Calculated properties

Task: estimate the r²SCAN result for a random alloy of NiZn0.476Sc0.524Sb (F-43m).
Answer: E<sub>f</sub> -0.58 eV/atom

Task: estimate the r2SCAN+rVV10 result for RbKPb<sub>2</sub>As<sub>2</sub> (P3m1, #156).
Answer: E<sub>f</sub> -0.46 eV/atom

Task: estimate the r²SCAN result for Sr2GdO4 (Pbam).
Answer: E<sub>f</sub> -2.97 eV/atom

Q: What does r²SCAN give for a statistically disordered mixed crystal of VAl<sub>2.25</sub>Pt<sub>0.75</sub> (I4/mmm, #139)?
A: The E<sub>f</sub> is -0.46 eV/atom.

Q: What does r²SCAN give for Ra2B5O9I (Pnn2)?
A: The E<sub>f</sub> is -2.72 eV/atom.

Task: estimate the r²SCAN result for alpha-silver antimony sulfide (C2/c, #15).
Answer: E<sub>f</sub> -0.26 eV/atom
In the lab, AgSbS2 (phase not stated) shows a formation enthalpy of -103 kJ/mol (298 K, EMF).

Q: What does r²SCAN give for ilmenite-type calcium stannate?
A: The E<sub>f</sub> is -2.49 eV/atom.

Task: estimate the r²SCAN result for a statistically disordered mixed crystal of Sc<sub>3.75</sub>As<sub>0.25</sub>C<sub>3</sub> (I-43d, #220).
Answer: E<sub>f</sub> -0.54 eV/atom